NiAl (nickel monoaluminide) in Pm-3m, Fe dopant on a Ni site (Fe_Ni) by DFT (r2SCAN) => Bader charge on Fe -2.18 e, atomic magnetic moment of iron 1.44 Bohr magnetons, Ω_rel 0.7 Å^3, shortest iron-aluminum distance 2.47 Å, shortest iron-nickel distance 2.88 Å